Computed values

crystal & symmetry & system & functional & remark & result \\
\hline
Al & Fm-3m & W on Al's site at the top of the slip by 1/6[11-2] on (111) & RPBE on r2SCAN geometries & not checked against measurements; the reference site may not be converged & segregation energy at the site closest to the fault plane (negative = bound) 0.194 eV; E_seg at the most stable site near the fault, negative for binding -0.011 eV \\
nickel monoaluminide (NiAl) & Pm-3m & substitutional Ru on the Al sublattice at an anti-phase boundary on (112), R = 1/2[11-1] & RPBE on r2SCAN geometries & not checked against measurements; may be too low, as whole planes slid & segregation energy at the site closest to the fault plane (negative = bound) -0.849 eV \\
tungsten disilicide (WSi2) & I4/mmm & Sc replacing W at a stacking fault with (110) fault plane, R = 1/4[1-11] & r2SCAN & not checked against measurements & segregation energy at the site closest to the fault plane (negative = bound) -0.524 eV \\
zinc telluride (ZnTe) & F-43m & F replacing Te at the coherent twin interface with (111) twin plane, rotational twin, defect charge q = +1 & HSE06 on r2SCAN geometries & not checked against measurements & dopant segregation energy at the site closest to the fault plane, taken from the side of the polar fault with the lower dopant energy, negative values meaning segregation is favored -0.009 eV \\
silicon carbide (SiC) & F-43m & interstitial helium at an extrinsic stacking fault (ESF) on the (111) plane, charge state 0 & PBEsol on r2SCAN geometries & not checked against measurements & segregation energy E_seg for the most favourable site at or adjacent to the fault (negative for binding) -0.532 eV \\
aluminum nitride (AlN) & P6_3mc & interstitial hydrogen at a prismatic stacking fault lying in the (11-20) plane, displacement vector 1/2[1-101], charge state +1 & HSE06 on r2SCAN geometries & not checked against measurements & ΔE_seg, most favourable site in the fault, negative values favouring segregation -0.743 eV \\
iridium (Ir) & Fm-3m & Cu_Ir at the unstable stacking fault along the 1/6[11-2] slip path on (111) & r2SCAN & not checked against measurements & segregation energy at the site closest to the fault plane (negative = bound) -0.188 eV; change in fault energy per 1% of sites, estimated for a dilute random solid solution -7.3 mJ/m² \\
zinc(II) oxide (ZnO) & P6_3mc & substitutional F solute on the O site at the (0001) growth fault (I1), charge state +1 & PBEsol on r2SCAN geometries & not checked against measurements & dopant segregation energy at the site closest to the fault plane, taken from the side of the polar fault with the lower dopant energy, negative values meaning segregation is favored 0.067 eV; minimum segregation energy over sites near the planar fault, for the side of the polar fault on which the defect has the lower energy, negative if bound to the fault 0.002 eV \\
Rh & Fm-3m & Ta on Rh's site at the top of the slip by 1/6[11-2] on (111) & r2SCAN & not checked against measurements & segregation energy at the site closest to the fault plane (negative = bound) 0.008 eV; E_seg at the most stable site near the fault, negative for binding -0.152 eV; change in fault energy per 1% of sites, estimated for a dilute random solid solution -6.6 mJ/m² \\
ruthenium metal (Ru) & P6_3/mmc & hydrogen interstitial at the I_2 intrinsic stacking fault on the (0001) plane & PBEsol on r2SCAN geometries & not checked against measurements & ΔE_seg, most favourable site in the fault, negative values favouring segregation -0.182 eV \\
ruthenium aluminide (RuAl) & Pm-3m & W occupying the Al site at the (110) glide plane, sheared to the top of the [001] slip barrier, & r2SCAN & not checked against measurements; the reference site may not be converged; this method probably overstates the magnetism; the straight path's top, though a path that relaxes sideways is lower & segregation energy at the site closest to the fault plane (negative = bound) 1.101 eV; E_seg at the most stable site near the fault, negative for binding 0.014 eV \\
Mo & Im-3m & V on Mo's site at the coherent twin boundary on (112) & RPBE on r2SCAN geometries & not checked against measurements & segregation energy at the site closest to the fault plane (negative = bound) 0.133 eV; E_seg at the most stable site near the fault, negative for binding 0.080 eV \\
indium(III) nitride (InN) & P6_3mc & substitutional Sb solute on the In site at the (0001) growth fault (I1), charge state 0 & PBEsol on r2SCAN geometries & not checked against measurements; the reference site may not be converged; the charge may not stay on the guest & segregation energy at the site closest to the fault plane (negative = bound) -0.066 eV \\
GaN & P63mc & interstitial Na at the prismatic stacking fault on (11-20), with a shift of 1/2[1-101], charge +1 & PBEsol on r2SCAN geometries & not checked against measurements & ΔE_seg, most favourable site in the fault, negative values favouring segregation -2.524 eV \\
GaP & F-43m & Ca on Ga's site at the coherent twin boundary on (111), a rotation twin, charge -1 & HSE06 on r2SCAN geometries (VASP) & not checked against measurements; uncertain by about 0.005 eV from the potential step across the fault & dopant segregation energy at the site closest to the fault plane, taken from the side of the polar fault with the lower dopant energy, negative values meaning segregation is favored -0.055 eV; minimum segregation energy over sites near the planar fault, for the side of the polar fault on which the defect has the lower energy, negative if bound to the fault -0.113 eV \\
indium(III) phosphide (InP) & F-43m & As replacing In at the coherent twin interface with (111) twin plane, rotational twin, defect charge q = 0 & HSE06 on r2SCAN geometries (VASP) & not checked against measurements & segregation energy at the site closest to the fault plane (negative = bound) -0.017 eV; E_seg at the most stable site near the fault, negative for binding -0.050 eV \\
CoSi(100) slab with one As atom substituted at the Co site 3.0 Å below its Co/Si-terminated surface & - & - & BEEF-vdW on rescaled rev-vdW-DF2 geometries & the same calculation in rev-vdW-DF2 missed its lab check on pure metals; metastable, as a structure with a displaced host atom lies over 1 eV lower & E_segr from a like site at 4.3 Å depth to this site (negative if exothermic) -0.76 eV \\
AlAs & F-43m & Mg on Al's site at the antiphase boundary on (110), after sliding sideways from the ideal structure, charge -1 & PBEsol on r2SCAN geometries & not checked against measurements; the reference site may not be converged & segregation energy at the site closest to the fault plane (negative = bound) 0.531 eV; E_seg at the most stable site near the fault, negative for binding -0.093 eV \\
zirconium (Zr) & P6_3/mmc & In replacing Zr at the I_2 fault, (0001) plane, & r2SCAN & not checked against measurements & segregation energy at the site closest to the fault plane (negative = bound) -0.279 eV \\
Si & Fd-3m & Al on Si's site at the extrinsic stacking fault on (111), charge -1 & HSE06 on r2SCAN geometries (VASP) & not checked against measurements & segregation energy at the site closest to the fault plane (negative = bound) -0.023 eV; E_seg at the most stable site near the fault, negative for binding -0.030 eV \\
germanium (Ge) & P6_3/mmc & Pb_Ge at the (0001) I3 (T2) stacking fault, charge state 0 & HSE06 on r2SCAN geometries (VASP) & not checked against measurements & segregation energy at the site closest to the fault plane (negative = bound) 0.001 eV \\
Ag & Fm-3m & Sn on Ag's site at the top of the slip by 1/6[11-2] on (111) & PBEsol on r2SCAN geometries & not checked against measurements & segregation energy at the site closest to the fault plane (negative = bound) -0.065 eV \\
indium(III) arsenide (InAs) & F-43m & Ge replacing In at the coherent twin interface with (111) twin plane, rotational twin, defect charge q = +1 & HSE06 on r2SCAN geometries & not checked against measurements & dopant segregation energy at the site closest to the fault plane, taken from the side of the polar fault with the lower dopant energy, negative values meaning segregation is favored 0.023 eV; minimum segregation energy over sites near the planar fault, for the side of the polar fault on which the defect has the lower energy, negative if bound to the fault -0.004 eV \\
Ru in place of one Ni atom in the top plane of the Ni-terminated δ-Ni2Si(100) surface & - & axes b < a < c & rev-vdW-DF2 & this method missed its lab check on pure metals & E_segr from a like site at 4.4 Å depth to this site (negative if exothermic) 0.56 eV \\
titanium disilicide (TiSi2) & Fddd & Ni replacing Ti at a stacking fault with (001) fault plane, shift vector 1/4[110], axes chosen so that b is shortest, a intermediate and c longest & RPBE on r2SCAN geometries & not checked against measurements & segregation energy at the site closest to the fault plane (negative = bound) -0.129 eV; E_seg at the most stable site near the fault, negative for binding -0.155 eV \\
niobium metal (Nb) & Im-3m & Hf replacing Nb at the coherent twin interface with (112) twin plane, after a lateral shift from the ideal structure & RPBE on r2SCAN geometries & not checked against measurements & segregation energy at the site closest to the fault plane (negative = bound) -0.126 eV \\
zinc(II) selenide (ZnSe) & F-43m & Ag replacing Zn at the coherent twin interface with (111) twin plane, rotational twin, defect charge q = -1 & HSE06 on r2SCAN geometries & not checked against measurements & dopant segregation energy at the site closest to the fault plane, taken from the side of the polar fault with the lower dopant energy, negative values meaning segregation is favored -0.008 eV \\
tantalum metal (Ta) & Im-3m & Sc replacing Ta at the coherent twin interface with (112) twin plane, after a lateral shift from the ideal structure & r2SCAN & not checked against measurements; the reference site may not be converged & segregation energy at the site closest to the fault plane (negative = bound) -0.166 eV \\
rhodium aluminide (RhAl) & Pm-3m & substitutional Ru on the Rh sublattice at an anti-phase boundary on (110), 1/2[1-11] shift, after a sideways translation away from the ideal geometry & r2SCAN & not checked against measurements & segregation energy at the site closest to the fault plane (negative = bound) 0.674 eV; E_seg at the most stable site near the fault, negative for binding 0.153 eV \\
rhenium (Re) & P6_3/mmc & Pb replacing Re at the I_2 fault, (0001) plane, & PBEsol on r2SCAN geometries & not checked against measurements; the reference site may not be converged & segregation energy at the site closest to the fault plane (negative = bound) -0.109 eV \\
copper (Cu) & Fm-3m & Y_Cu at the unstable stacking fault along the 1/6[11-2] slip path on (111) & RPBE on r2SCAN geometries & not checked against measurements & segregation energy at the site closest to the fault plane (negative = bound) -0.191 eV \\
AlSb & F-43m & Ge on Al's site at the intrinsic stacking fault on (111), charge +1 & PBEsol on rescaled r2SCAN geometries (VASP) & not checked against measurements; uncertain by about 0.005 eV from the potential step across the fault & dopant segregation energy at the site closest to the fault plane, taken from the side of the polar fault with the lower dopant energy, negative values meaning segregation is favored 0.012 eV; minimum segregation energy over sites near the planar fault, for the side of the polar fault on which the defect has the lower energy, negative if bound to the fault 0.008 eV \\